{"formula": "Ti2VSn", "sg": "No. 123", "case": "with the lattice vectors of Ti2TaSn", "xc": "HSE06", "N(E) within ~0.2 eV of EF [states/eV per atom]": 0.554, "average Fermi velocity [10⁵ m/s]": 4.073}